Computed values

reaction Ru(tmm)(CO)3* → Ru(CO)3* + tmm* on Ru(0001) precovered with 10.1 H per nm², 1.59 nm² cell, tmm: trimethylenemethane by RPBE//rev-vdW-DF2 (remark: the search may have missed a lower arrangement of the layer; DFT didn't follow the whole path) → energy of the transition state relative to the gas-phase reactant 0.33 eV
SiCl4* → SiCl3* + Cl* on N-precovered, Si-terminated tetragonal MoSi2(112) (7.3 N/nm²), lateral cell area: 1.24 nm² by rev-vdW-DF2 (remark: this method missed its lab check on clean surfaces' barriers; the layer has a lower arrangement that the search missed; the surface itself rearranges; may include a further rebuilding of the surface) → energy of the transition state relative to the gas-phase reactant 0.20 eV, energy of the transition state less that on the clean surface, both relative to the gas -0.21 eV
reaction Ir(acac)(CO)2* → Ir(CH3C(O)CC(CH3)O)(CO)2* + H* on Ir(111) precovered with 7.4 O per nm², 1.61 nm² cell, acac: acetylacetonate by RPBE//rev-vdW-DF2 → energy of the transition state relative to the gas-phase reactant 2.64 eV, energy of the transition state less that on the clean surface, both relative to the gas 2.07 eV
the reaction Cu(P(CH3)3)(acac)* → Cu(P(CH3)3)* + acac* on Cu(111), acac: acetylacetonate by RPBE//rev-vdW-DF2 → energy of the transition state relative to the gas-phase reactant 0.63 eV
reaction TiCpCl3* → Ti(cyclo[CCHCHCHCH])Cl3* + H* on Si-terminated C54-TiSi2(111) precovered with 7.3 CH3 per nm², lateral cell area: 1.36 nm² by r2SCAN+rVV10//rev-vdW-DF2 (remark: the same calculation in rev-vdW-DF2 missed its lab check on clean surfaces' barriers; the surface itself rearranges; counts from the reactant's rearranged layer; the top may be too high, as its layer is in a higher form than the reactant's; may include a further rebuilding of the surface) → energy of the transition state relative to the gas-phase reactant 1.76 eV, energy of the transition state less that on the clean surface, both relative to the gas 1.33 eV
elementary step (CH3)2NNH2* → N(CH3)2* + NH2* on Rh(111) at an N precoverage of 6.0 nm⁻², lateral cell area: 1.01 nm² by r2SCAN+rVV10//rev-vdW-DF2 (remark: the same calculation in rev-vdW-DF2 missed its lab check on clean surfaces' barriers; the layer has a lower arrangement that the search missed; the layer rearranges into a higher form than its reference, and a lower one may exist; any barrier to entering the layer is left out; the slab's lower magnetic state isn't used) → energy of the transition state relative to the gas-phase reactant -1.23 eV
the reaction MoH2Cp2* → MoHCp2* + H* on Mo(110) precovered with 6.8 O per nm², 1.75 nm² cell by RPBE//rev-vdW-DF2 → energy of the transition state relative to the gas-phase reactant -1.10 eV, energy of the transition state less that on the clean surface, both relative to the gas 0.89 eV
the reaction SiI3N(C(CH3)(NCH(CH3)2))(CH(CH3)2)* → SiI2N(C(CH3)(NCH(CH3)2))(CH(CH3)2)* + I* on Co/Si-terminated CoSi(100) by RPBE//rev-vdW-DF2 (remark: only an estimate, as no saddle converged) → energy of the transition state relative to the gas-phase reactant -0.06 eV
reaction Al(CH3CH(CH2)CH3)3* → Al(CH3CH(CH2)CH3)2* + CH3CH(CH2)CH3* on Al/Ni-terminated NiAl(110) precovered with 3.0 (Cp) per nm², lateral cell area: 1.64 nm² by optB88-vdW//rev-vdW-DF2 (remark: the same calculation in rev-vdW-DF2 missed its lab check on clean surfaces' barriers; the barrier may be too high, as the path starts above the reactants' lowest state; the saddle has no imaginary mode on a rigid slab) → energy of the transition state relative to the gas-phase reactant 0.28 eV
the reaction SiCl3N(CH3)2* → N(CH3)2* + SiCl3* on Si-terminated TaSi2(10-12) by RPBE//rev-vdW-DF2 → energy of the transition state relative to the gas-phase reactant 2.03 eV
reaction Cu(hfac)(vtms)* → Cu(vtms)* + hfac* on Al-terminated θ-CuAl2(001) precovered with 5.5 CH3 per nm², 1.83 nm² cell, hfac: hexafluoroacetylacetonate, vtms: vinyltrimethylsilane, SiC5H12 by rev-vdW-DF2 (remark: this method missed its lab check on clean surfaces' barriers; the surface itself rearranges; the layer rearranges into a higher form than its reference, and a lower one may exist) → energy of the transition state relative to the gas-phase reactant -1.96 eV, energy of the transition state less that on the clean surface, both relative to the gas 1.27 eV
reaction CH3C(CH2)CH3* → CH3C(CH2)CH2* + H* on Al-terminated RuAl(100) precovered with 1.9 tmm per nm², 1.07 nm² cell, tmm: trimethylenemethane by RPBE//rev-vdW-DF2 (remark: any barrier to entering the layer is left out) → energy of the transition state relative to the gas-phase reactant 1.44 eV
decomposition of adsorbed AlH(CH3)F to adsorbed AlHF and adsorbed CH3 on Al/Ir-terminated IrAl(110) by r2SCAN+rVV10//rev-vdW-DF2 (remark: the same calculation in rev-vdW-DF2 missed its lab check) → energy of the transition state relative to the gas-phase reactant -2.70 eV
SiCl2I2* → SiClI2* + Cl* on the Si-terminated NiSi2(111) surface by RPBE//rev-vdW-DF2 (remark: a lower path, on which other bonds change too, may exist) → energy of the transition state relative to the gas-phase reactant 1.23 eV
reaction Rh(acac)3* → Rh(acac)2* + acac* on Si-terminated MnP-type RhSi(011) (axes b < a < c) precovered with 2.5 N(CH3)2 per nm², 1.58 nm² cell, acac: acetylacetonate by rev-vdW-DF2 (remark: this method missed its lab check on clean surfaces' barriers; a lower path may have been missed; any barrier to entering the layer is left out) → energy of the transition state relative to the gas-phase reactant 0.12 eV
reaction Pt(MeCp)(CH3)3* → Pt(MeCp)(CH2)(CH3)2* + H* on Pt(111) by RPBE//rev-vdW-DF2 → energy of the transition state relative to the gas-phase reactant 1.03 eV
the reaction HiPr-amd* → iPr-amd* + H* on Co/Si-terminated CoSi2(110), HiPr-amd: N,N'-diisopropylacetamidine, iPr-amd: N,N'-diisopropylacetamidinate by RPBE//rev-vdW-DF2 → energy of the transition state relative to the gas-phase reactant 0.87 eV